chalcopyrite AgGaS2 (space group I-42d), (110) surface, 8.2 Å film by PBE+D3(BJ) (remark: doubtful: it includes the strain energy of another functional's geometry) → E_surf 0.57 J/m2
Cr2Tl (space group I4/mmm), (100) surface, 7.6 Å film by DFT (PBEsol) (remark: doubtful) → ⟨dNN⟩ 2.298 Å, height difference between the highest and lowest nuclei in the film 6.710 Å, separation of the closest pair of atoms 2.019 Å